First-principles data

1. periclase (magnesium oxide), N–H complex (N_O–H_i), charge -1, spin 1/2, about Cs symmetry, nucleus: Mg with 1 H at 1.85 Å, 1 N at 2.03 Å and 5 O at 2.09 to 2.26 Å, 1.85 Å from the atom with the most spin: r2SCAN on HSE06 geometries (remark: this charge is never the stable one; the isotropic part lacks core polarization) isotropic hyperfine constant a(²⁵Mg) -0.33 MHz, b(²⁵Mg) = (A∥ − a)/2 -0.78 MHz